crystal, space group, theory, E_vac − E_VBM [eV]
(100)-oriented TiPtO4 surface, I41md, r2SCAN+U, 7.0